First-principles data

At the ωB97M-V//ωB97X-D3(BJ) level, the reactant complex of the gas-phase protolysis MoH2(EtCp)2 + HCl → MoH(EtCp)2Cl + H2 (calculated as a singlet) (remark: not checked against measurements) shows an enthalpy change from the free reactants at 298 K of -35.1 kJ/mol.
According to r2SCAN molecular dynamics, one impact of a neutral 5 eV H atom on reconstructed F-terminated amorphous Al₂O₃ (0° incidence, line of flight 1.32 Å from F located 0.7 Å above the top and 1.45 Å from Al located 0.5 Å under the top, surface temperature 0 K) (remark: one trajectory, not a mean; a learned potential made the glass) has a kinetic energy of the atoms remaining in or on the target in the last MD frame (101 fs) of 0.52 eV, an increase in potential energy at the end of the 101 fs run of 0.43 eV and an E_diss (damping into the surrounding solid, end of the 101 fs run) of 0.07 eV.
At the r²SCAN level, vacancy-assisted Li migration in zirconium (P6₃/mmc) (on the Zr sublattice, in a pair with one Zr vacancy) (remark: not checked against measurements) shows an E_m in the (001) plane of 0.60 eV, an upper bound on the barrier to 3D long-range migration, E_m of 0.79 eV, a highest saddle-point energy for solute jumps, relative to the most stable solute–vacancy pair of 0.60 eV and an impurity–vacancy binding energy (positive if attractive) of 0.07 eV.
According to ωB97M-V//ωB97X-D3(BJ), the gas-phase protolysis Pt(MeCp)(CH3)2I + HI → Pt(MeCp)(CH3)I2 + CH4 has an Eckart-barrier tunneling enhancement factor at the highest saddle point at 100 °C of 2.1, an Eckart-barrier tunneling enhancement factor at the highest saddle point at 200 °C of 1.6, an Eckart-barrier tunneling enhancement factor at the highest saddle point at 300 °C of 1.3 and an Eckart-barrier tunneling enhancement factor at the highest saddle point at 400 °C of 1.2.
According to HISS, N vacancy close to the GaN(11̄00)/SiO₂ interface (z = 0.5 Å into GaN, with z = 0 at interface 1) (remark: one site in one model; a metastable level in HSE06; the defect moves or rebonds away from this site; includes a wider rearrangement of the stack; the same calculation in HSE06 missed its lab check) has a thermodynamic charge-state transition energy (+3/+2) from the valence band top of GaN of 2.54 eV.
According to HSE06-D3//r2SCAN+rVV10, WF₆/fluorinated hexagonal La₂O₃(0001), 15.0 nm⁻² F (0.83 intact molecules per nm²) (remark: not checked against measurements; one of several forms of this termination; the surface is metastable, as it has a lower form) has an E_slab+ads − E_slab − E_ads,free of -0.64 eV.
At the DD-r2SCAN level, a nearest-neighbor Li_Zn–N_O pair in IGZO (P2/m) (ordered cation arrangement, at the O site with 2 Ga and 2 Zn nearest neighbours, mean distance 2.03 Å, net magnetization 1 μB in charge state +3 and 2 μB in charge state +2, metastable structure in charge state +3) (remark: it has rearranged away from the named sites; one charge is never the lowest (negative U)) shows a generalised configuration coordinate offset ΔQ between the +3 and +2 charge states of 3.15 amu^½ Å and a maximum atomic displacement between charge states +3 and +2 of 0.23 angstrom.
At the HSE06-D3(BJ)//r2SCAN+rVV10 level, the reaction O-SiH3* + H2Se → O-SiH2(SeH)* + H2 (co-reactant's ligand exchange; following O-H* + SiH3(NiPr2) → O-SiH3* + HNiPr2; the grafted Si is bonded to one O of the surface) on SiO₂(101) (α-cristobalite, 4.9 single silanols/nm²) (1.63 nm² surface cell) (remark: not checked against measurements) shows an initial-state adsorption energy ΔE_ads (negative if energetically favourable) of -0.47 eV, a reaction energy from separated reactants to separated products of -0.76 eV, a ΔE_rxn (separated reactants → separated products, best site found) of -0.83 eV, a pre-desorption reaction energy E_rxn (vs. separated reactants) of -0.87 eV and a gaseous product desorption energy of 0.11 eV.
According to rev-vdW-DF2, the band of the twist of NH2 bonded to two Hf (one mode per cell) at the reacting site after the step N-H* + MoO2Cl2 → N-MoO2Cl* + HCl on monoclinic HfO₂(001) after amination, bearing bridging NH₂ at 3.8 nm⁻² and bridging OH at 3.8 nm⁻² (1.1 nm² supercell) (remark: not checked against measurements; the product may have lower forms) has an infrared band strength per cell for out-of-plane polarisation of 0.1 km/mol.
At the ωB97X-D3(BJ) level, the gas-phase protolysis SiH(N(CH3)2)3 + HCOOH → SiH(N(CH3)2)2(OCHO) + HN(CH3)2 shows a change in entropy from reactants to products at 298 K and 1 bar of 10.2 J/(mol K) and a vibrational zero-point term in Δ_rH of 3.3 kJ/mol.
According to r2SCAN+rVV10, a single Pt adatom supported on a WS₂ monolayer sheet (remark: this method missed its lab check on metal adatoms) has an adsorption energy relative to the free atom (negative = bound) of -2.787 eV.
According to transition-state theory with Eckart tunneling on r2SCAN-D4//ωB97X-D3(BJ), the protonolysis reaction NbCl₄I(g) + HI(g) → NbCl₃I₂(g) + HCl(g) (remark: the same calculation in ωB97M-V missed its lab check on rates) has a log10 k at 100 °C (high-pressure limit, k in cm³ molecule⁻¹ s⁻¹) of -16.5, a log10 k at 200 °C (high-pressure limit, k in cm³ molecule⁻¹ s⁻¹) of -15.9, a log10 k at 300 °C (high-pressure limit, k in cm³ molecule⁻¹ s⁻¹) of -15.5 and a log10 k at 400 °C (high-pressure limit, k in cm³ molecule⁻¹ s⁻¹) of -15.2.
At the HSE06 on r2SCAN geometries level, an O atom (bonded to 1 In and 2 Ga; 3.99 Å from the defect) at an O vacancy (charge +2; the missing O was bonded to 1 In, 2 Ga and 1 Zn; nearest metals In at 1.9 Å, Ga at 2.2 Å, Zn at 2.2 Å, Ga at 2.3 Å and Zn at 2.9 Å) in amorphous In-Ga-Zn oxide (In:Ga:Zn = 2:1:1) (remark: such values missed their lab check; a learned potential made the glass) shows a ¹⁷O QCC (C_Q) of 7.10 MHz.
According to DD-PBE0 on HSE06 geometries, a nearest-neighbor Mn_Ga–Hᵢ pair in hexagonal gallium nitride (charge +1, spin 2, about Cs symmetry, nucleus: Mn with 4 N at 1.89 to 2.43 Å, 1 H at 1.94 Å and 2 Ga at 2.72 Å, part of the defect and with the most spin) has a spin density integrated over the atom's Voronoi cell of 3.637 electrons.
According to RPBE ΔSCF on r2SCAN+rVV10 geometries, a Cl atom (bonded to Ti of the surface) of reacted SiMeCl3 (split into CH3Cl2Si (on Ti) and Cl (on Ti)) on clean TiN(100) surface (coverage 0.86 × 10¹⁴ cm⁻²) (remark: not checked against measurements; other products may be lower) has a core-level Cl 2p3/2 binding-energy shift (relative to Cl bonded to Si in gaseous SiMeCl3, after adding the adsorbate-free surface's work function) of -5.52 eV.
At the ωB97M-V/C-PCM//B3LYP-D4 level, the aqueous oxidation of the Si-H bond of SiF3-H by peracetic acid with HF (3 further explicit waters, etchant at 1 mol/L, its parts already together, multistep oxidation) (remark: this method missed its lab check) shows a Gibbs free energy of activation ΔG‡ at 25 °C for the greatest climb from the reactants or any previously reached minimum (whether or not on the path) of 86.8 kJ/mol and a decadic logarithm of the Eyring–Polanyi rate per bond in s⁻¹ at 25 °C with the pre-formed etchant complex at 1 mol dm⁻³ of -2.4.
At the HISS level, H_i near the Al₂O₃/4H-SiC(0001) interface (2.5 Å into the 4H-SiC from interface 2, the C face, (000-1), of 4H-SiC against Al2O3, bonded to 1 C + 1 Si at charge +1, bonded to 1 C at charge -1) (remark: one site in one model; shallow levels aren't counted) shows an equilibrium defect charge at E_F − E_V = 0, referenced to the 4H-SiC valence band of 1 e and a stable charge q for a Fermi energy at the 4H-SiC conduction-band edge of -1 e.
At the optB86b-vdW on r2SCAN geometries level, Osᵢ migration in titanium carbide (Fm3̄m) (remark: not checked against measurements) shows a migration energy for three-dimensional diffusion of 1.29 eV and a highest saddle-point energy along the Os diffusion path relative to bulk Os of 10.05 eV.
At the r²SCAN level, vacancy-assisted In migration in nickel monoaluminide (Pm3̄m) (begun from In on an Ni site and an Ni vacancy, lowest pair configuration with In relocated to an Al site) (remark: not checked against measurements; an upper bound; activation energies built on it missed their lab check) shows a migration energy for three-dimensional diffusion of 2.76 eV and a highest saddle-point energy for solute jumps, relative to the most stable solute–vacancy pair of 1.33 eV.
At the DD-RSH-CAM level, Ga on Mg's site in MgZnO2 (Pmc21) (an ordered alloy) (remark: this method missed its lab check) shows a most positive stable charge of 1 e and a q_min (lowest stable charge state) of 0.00 e.
At the LC-ωPBE-D3(BJ)/SMD//B3LYP-D4 level, the aqueous reaction S(O)2(OH)(OOH) + H16Si10 (SMILES [SiH2]1[SiH]2[SiH2][SiH]3[SiH2][SiH]1[SiH2][SiH]([SiH2]2)[SiH2]3) → H16OSi10 (SMILES O1[SiH2][SiH]2[SiH2][SiH]3[SiH2][SiH]1[SiH2][SiH]([SiH2]2)[SiH2]3) + H2SO4 (1 molar in pure water, molecules treated as undissociated, explicit solvent omitted) (remark: checked against only a few measurements) shows a Δ_rG(25 °C) of -477.9 kJ/mol.
According to PBE0-D3(BJ)//ωB97X-D3(BJ), Cl⁻ formation from gaseous BCl₂(NiPr₂) by electron-induced ion-pair dissociation, leaving BCl(NiPr₂)⁺ (remark: not checked against measurements) has a thermodynamic energy threshold E_thr at 0 K of 7.40 eV.
According to r2SCAN+rVV10//rev-vdW-DF2, the dissociation of adsorbed AlH(Me-amd) into adsorbed AlH and adsorbed Me-amd on Al/Ru-terminated RuAl(110) (Me-amd: N,N'-dimethylacetamidinate) (remark: the same calculation in rev-vdW-DF2 missed its lab check; only an estimate, as no saddle converged; the slab's lower magnetic state isn't used) has an activation energy from the adsorbed reactant of 1.05 eV.
At the B2GP-PLYP-D3(BJ)//ωB97X-D3(BJ) level, the gas-phase dissociative ionization e⁻ + AsMe2(NEt2) → AsMe2⁺ + NEt2 + 2 e⁻ (remark: not checked against measurements) shows a thermodynamic energy threshold E_thr at 0 K of 10.22 eV.
According to RPBE//r2SCAN+rVV10, the reaction Ge2H6(g) → Ge2H5* + H* (dissociative adsorption; Ge2H5 goes to the Ge adatom and H to the Ge rest atom) at an adatom and the nearest rest atom (bare Ge and bare Ge) on clean Ge(111)-(2×2) adatom reconstruction (surface cell area 1.66 nm²) (remark: not checked against measurements) has a binding energy before reaction (negative if bound) of 0.19 eV and an energy of the product relative to the separated reactants of -0.45 eV.
According to r2SCAN on HSE06 geometries, a nearest-neighbor Hf_Si–Mg_Si pair in beta-silicon nitride (P6₃/m) (charge -1, spin 1/2, about Cs symmetry, nucleus: N with 1 Si at 1.69 Å, 1 Hf at 1.98 Å and 1 Mg at 2.01 Å, with the most spin) (remark: in a test radical the isotropic part was over 25% off the all-electron value) has a ¹⁴N Fermi contact hyperfine constant of 38.0 MHz and a nitrogen-14 anisotropic hyperfine parameter (A∥ − a)/2 of 33.2 MHz.
According to r²SCAN, Sn-decorated Σ3 (111)[11̄0] STGB of BCC W (substitutional at W site, 1.44 solute atoms/nm²) has a smallest distance between an tin atom and any tungsten atom of 2.93 angstrom, a Bader charge on the tin solute of 0.01 e and a grain boundary expansion relative to the clean boundary, measured along the boundary normal of 0.05 angstrom.
According to r2SCAN ΔSCF on r2SCAN+rVV10 geometries, an O atom (bonded to N, and to Zr of the surface) of intact adsorbed N2O on pristine monoclinic ZrO₂(1̄11) (coverage 0.75 × 10¹⁴ cm⁻²) (remark: not checked against measurements; less sure, as electrons probably drifted into a level that the hole pulls down) has an O 1s binding energy minus that of O bonded to N in gaseous N₂O of -0.82 eV and an O 1s BE shift due to final-state effects, referenced to O bound to N in N₂O vapor of -1.68 eV.
At the PBEsol + Kubo-Greenwood level, Ni₃₆Al₅₄O₁₀ (amorphous) (simulated melt quench, clamped nuclei) (remark: the same calculation in r2SCAN missed its lab check on glasses; its elements have begun to separate, so it may depend on the cell's size; a learned potential made the glass) shows an electrical resistivity in the T → 0 limit of 160 uOhm cm.
At the r²SCAN level, an O atom (bonded to 2 Ga and 1 Zn; 3.80 Å from the defect) at interstitial H (charge +1; as a hydroxyl; nearest metals In at 2.6 Å, In at 2.6 Å, Ga at 2.6 Å, Ga at 2.7 Å and In at 3.0 Å) in amorphous In-Ga-Zn oxide (In:Ga:Zn = 3:2:1) (remark: such values missed their lab check; a learned potential made the glass) shows a ¹⁷O QCC (C_Q) of 4.90 MHz and an asymmetry η_Q of the quadrupole coupling tensor of 0.68.
At the DD-RSH-CAM level, As_Y in cubic yttrium oxide (Ia3̄) (at the 8a Wyckoff position with 6 O nearest neighbours, average distance 2.28 Å) (remark: this charge state isn't settled) shows a nearest-neighbor As-O distance (charge state -4) of 2.13 angstrom and a Δr(As) from the lattice site, q = -4 of 1.28 angstrom.
According to r2SCAN ΔSCF on r2SCAN+rVV10 geometries, a surface Ti atom (bonded to 5 O, and to Cl of the adsorbate; 0.8 Å below the adsorbate-free surface's top heavy atom; one of 3 alike) beside intact adsorbed HfCl4 on bare anatase TiO2(101) (coverage 0.86 per nm²) (remark: its lab check passed, but had no case like this; its calibration, in a metal, may not carry over; less sure, as electrons probably drifted into a level that the hole pulls down; less sure for a transition metal in a compound) has a Ti 2p3/2 binding energy (referenced to the vacuum level of the adsorbate-free surface, calibrated to one measured line) of 463.38 eV.